Simulation summary

monoclinic C₄H₄BaO₆ in No. 14 by r2SCAN+rVV10 shifted to the HSE06 gap → refractive index in the long-wavelength limit 1.67, ion-clamped dielectric constant 2.78, real part of the complex refractive index at 589 nm 1.68, optical birefringence (λ → ∞) 0.060, optical birefringence at 589 nm 0.063, reciprocal dispersive power 62
C15H22O2 in C2 by r2SCAN+rVV10 shifted to the HSE06 gap → refractive index in the long-wavelength limit 1.66, ion-clamped dielectric constant 2.77, real part of the complex refractive index at 589 nm 1.69, optical birefringence (λ → ∞) 0.096, optical birefringence at 589 nm 0.117, reciprocal dispersive power 33